Calculations on a shorted capacitor of wurtzite Al0.67Sc0.33N (0001) between IrO2-ended SrIrO3(001) electrodes (8 cation planes thick, ordered alloy with zigzag chains of the rarer cation, cubic perovskite SrIrO3 strained to fit the film, single domain, polarity named as it started, at the interface that the polarization points toward) with r2SCAN+rVV10 (remark: not checked against measurements; the electrode is strained by up to 5.1%; the film didn't stay uniform, so its phase and any polarization are only the starting ones; an electrode reconstructed; an interface reacted) yield an areal density of contacts from the film's Sc to the electrode's Ir of 8.4 per nm², a shortest length of contacts from the film's Sc to the electrode's Ir of 2.52 Å, a mean length of contacts from the film's Sc to the electrode's Ir of 3.02 Å, an areal density of contacts from the film's Sc to the electrode's Sr of 2.4 per nm², a shortest length of contacts from the film's Sc to the electrode's Sr of 3.80 Å and a mean length of contacts from the film's Sc to the electrode's Sr of 4.09 Å.